{"compound": "Cs2CuAlCl6", "space_group": "P-3m1", "method": "LDA", "theoretical bandgap [eV]": 2.15}
{"compound": "TiZr2Al", "space_group": "R-3m", "method": "r²SCAN", "theoretical bandgap [eV]": 0.00}
{"compound": "GeSe", "system": "freestanding sheet, uniaxial Δa/a0 = +3%, with a the shortest lattice vector", "method": "HSE06", "remark": "doubtful: the k-points may have missed a band edge, or a crossing of bands", "theoretical bandgap [eV]": 1.26}
{"compound": "BaCaHfZrO6", "space_group": "I-4, no. 82", "method": "PBE0@PBE", "theoretical bandgap [eV]": 6.42}
{"compound": "CsTlCl3", "space_group": "Fm-3m", "system": "+2% uniaxial strain along [111], other dimensions held", "method": "HSE06@PBE", "theoretical bandgap [eV]": 1.73, "expt.": "unstrained CsTlCl3 (perovskite): optical gap = 2.5 eV (approximate)"}
{"compound": "Pb5C3Ge2", "space_group": "R3m, no. 160", "system": "pressure: 2 GPa", "method": "PBE", "theoretical bandgap [eV]": 0.00}
{"compound": "Ga2NAs", "space_group": "P3m1", "system": "+2% uniaxial strain along [11-20], other dimensions held", "method": "PBE", "theoretical bandgap [eV]": 0.00}
{"compound": "CuAsF4", "space_group": "R-3m, no. 166", "method": "HSE03", "theoretical bandgap [eV]": 1.84}
{"compound": "In2Ga2Se3Te", "space_group": "Cm", "system": "+2% biaxial strain in the (100) plane", "method": "r²SCAN+rVV10+SOC", "theoretical bandgap [eV]": 0.32}
{"compound": "Ge2SiC", "space_group": "P3m1", "system": "+3% biaxial strain in the (0001) plane, other dimensions held", "method": "r²SCAN", "theoretical bandgap [eV]": 0.00}
{"compound": "Na3Li3As2", "space_group": "P3m1, no. 156", "method": "r²SCAN", "theoretical bandgap [eV]": 1.23}
{"compound": "Mo4SeTe7", "space_group": "Pm, no. 6", "method": "HSE06@PBE", "theoretical bandgap [eV]": 1.09}